When RhNiP (#157) is calculated with HISS, the electronic density of states near the Fermi level (within about 0.4 eV) is 0.252 states/eV per atom. When an indium atom occupying a tin lattice site (In_Sn) (site 2 of 4) in Au5GaSn4 (#1) (1 in 12) is calculated with hybrid DFT (HSE06), the electronic density of states near the Fermi level (within about 0.4 eV) is 0.336 states/eV per atom. We ran DFT-PBEsol on TiMo5IrAg (Pmm2) and found that its electronic density of states near the Fermi level (within about 0.4 eV) is 0.991 states/eV per atom. When Zr2TaSeS4Te (#8) is calculated with rev-vdW-DF2, the electronic density of states near the Fermi level (within about 0.4 eV) is 0.403 states/eV per atom. When NbSnTe3Se (#6) is calculated with rev-vdW-DF2, the electronic density of states near the Fermi level (within about 0.4 eV) is 0.444 states/eV per atom. We ran HSE12s on Hf10Ge7 (#162) and found that its electronic density of states near the Fermi level (within about 0.4 eV) is 0.436 states/eV per atom. When an antimony atom occupying a tin lattice site (Sb_Sn) in cubic Nb3Sn (1 in 8) is calculated with DFT (r2SCAN), the electronic density of states near the Fermi level (within about 0.4 eV) is 1.078 states/eV per atom. When P substituting for Ge in LaYGeSe (R3m) (1 in 7) is calculated with DFT-PBEsol, the electronic density of states near the Fermi level (within about 0.4 eV) is 0.286 states/eV per atom. We ran DFT-PBEsol on a silicon atom occupying a gallium lattice site (Si_Ga) in ZrAuGa (#62) (1 in 8) and found that its electronic density of states near the Fermi level (within about 0.4 eV) is 0.427 states/eV per atom. When Sc4SbS2 (Cmcm) is calculated with TPSS, the electronic density of states near the Fermi level (within about 0.4 eV) is 0.589 states/eV per atom. We ran r²SCAN+SOC on a platinum atom occupying a silver lattice site (Pt_Ag) (next to 11 Ag and 1 Al) in Ag6Al (#12) (1 in 24) and found that its electronic density of states near the Fermi level (within about 0.4 eV) is 0.274 states/eV per atom. When Y6Se2S3 (#2) is calculated with DFT-PBEsol (remark: doubtful: it relaxed to a cell whose proportions differ from the given one's by over 8%), the electronic density of states near the Fermi level (within about 0.4 eV) is 0.589 states/eV per atom. We ran BEEF-vdW on Cs3KHf4Te8 (#160) and found that its electronic density of states near the Fermi level (within about 0.4 eV) is 0.526 states/eV per atom and its alloy formation enthalpy from the R3m parent compounds KHfTe2 and CsHfTe2 is 6.637 meV atom⁻¹. When a palladium atom occupying a nickel lattice site (Pd_Ni) (4-fold site) in Ca2RhNi3Sb4 (#21) (1 in 9) is calculated with rev-vdW-DF2, the electronic density of states near the Fermi level (within about 0.4 eV) is 0.586 states/eV per atom. When a neutral vacant molybdenum site (Va_Mo) in ScMo2Fe9 (#166) (36-atom cell) is calculated with DFT (r2SCAN) (remark: doubtful), the electronic density of states near the Fermi level (within about 0.4 eV) is 0.738 states/eV per atom, the electron spin polarization in an energy window around EF is 5.98 % and the maximum local spin moment is 2.478 μ_B. We ran DFT (r2SCAN) on Hf2ZrO (#5) and found that its electronic density of states near the Fermi level (within about 0.4 eV) is 0.543 states/eV per atom and its alloy formation enthalpy from the P6322 parent compounds Zr3O and Hf3O is 2.521 meV atom⁻¹.